DFT results

the aqueous oxidation of the In-As bond of In(OH)2(H2O)-AsH2 (a cluster model of InAs) by HO2⁻, 3 further explicit waters, etchant at 1 mol/L, an alternative to the lowest path found, multistep oxidation by ωB97M-V/SMD//B3LYP-D4 (remark: this method missed its lab check; probably too high, as this functional overestimates saddles with a long O-O bond; the metal has fewer neighbors than in many solids, so may react far more easily than its film; the metal may hold too few waters; ωB97M-V's barriers on metals are below measured ones) → Gibbs free energy barrier at 25 °C (largest rise from the reactants or any preceding minimum) 117.9 kJ mol⁻¹
OSG (SiCOH) with two methyl groups per three Si atoms (modeled as Si27C18O45H54), reaction Si-O + HCl → Si-Cl + H-O of one molecule with one Si-O bond, scission of a representative 1.62 Å bond, with 4 O around the attacked silicon and 2 Si subtending 145° at the leaving oxygen by r²SCAN on r²SCAN+rVV10 geometries (remark: barely checked against measurements; the glass is a bond-switching model; probably about 0.2 eV too low, to judge by coupled cluster on molecules) → E(TS) − E(free molecule) − E(empty glass) 1.51 eV, E_act with respect to the molecule's most favorable state next to the bond 1.66 eV
O in place of one Si atom 2.5 Å below the Ni/Si-terminated NiSi(111) surface, axes b < a < c, O relaxes off the site by RPBE on rescaled rev-vdW-DF2 geometries (remark: the same calculation in rev-vdW-DF2 missed its lab check on pure metals; a whole plane shifted sideways, so it may depend on the slab's size; metastable, as the impurity lies over 1 eV lower away from the site; reference state: a whole plane shifted sideways, so it may depend on the slab's size) → ΔE_seg (this site minus the equivalent site at 4.9 Å depth) -0.02 eV
an N vacancy near the interface of SiO2 on the polar faces of GaN, 1.3 Å into the GaN from interface 1, the Ga face, (0001), of GaN against SiO2, at a site bonded to 4 Ga by HSE (remark: one site in one model; the defect moves or rebonds away from this site; this method missed its lab check) → A_iso(69Ga) of the atom with the highest spin population, q = 0 4007.4 MHz